DFT results

We ran PBEsol on triclinic Al4SrBaO8 (#1) (remark: doubtful: the cell and its end members may not have kept one structure) and found that its ΔE_mix vs. C2 SrAl2O4 and C2 BaAl2O4 is 4.053 meV/atom.